Experiment gives unstrained MgTe (zincblende, F-43m) a band gap of 3.4 eV (direct, low temperature). When zincblende MgTe (-2.4% uniaxial strain parallel to [001]) is calculated with r²SCAN, the calculated smallest direct gap is 3.059 eV.
We ran r²SCAN on InAlSb₂ (space group Pmm2, orthorhombic) (remark: without LO-TO splitting) and found that its highest zone-center phonon frequency is 322 cm-1.
When HfSiGe₂O₈ (space group Cmm2, orthorhombic) is calculated with PBEsol, the mean electron effective mass is 0.34 m_e.
When CaAuO₂ (space group C2/m, monoclinic) is calculated with PET-OMAD-S (machine-learned potential) (remark: without LO-TO splitting), the highest zone-center phonon frequency is 584 cm-1.
When Ra₂YMoO₆ (space group Fm3̄m, cubic) (+1.5% biaxial strain parallel to (001)) is calculated with r²SCAN, the density is 7.829 g/cm³, the mean distance to the nearest neighbour is 2.214 Å, the shortest distance from Ra to its first shell of neighbours is 3.010 Å, the longest distance from Ra to its first shell of neighbours is 3.044 Å and the strain normal to the (001) plane is -0.842 %.
When GeSi₂ (space group I4₁/amd, tetragonal) (P = 0.5 GPa) is calculated with r²SCAN, the lowest optical phonon at the zone centre (negative if imaginary) is 112.5 cm⁻¹, the mean lattice thermal conductivity at 300 K is 72.09 W/(m K), the lattice thermal conductivity across the c axis at 300 K is 81.23 W/(m K) and the mean lattice thermal conductivity at 300 K with a single isotope of each element is 84.56 W/(m K).
We ran MS0 on WVC₂ (space group P31m, trigonal) and found that its volume is 10.5 Å³/atom.
When TaNb₃AsBi₃ (space group Pmm2, orthorhombic) (-2.4% uniaxial strain parallel to [010]) is calculated with HISS, the calculated band gap is 0.00 eV.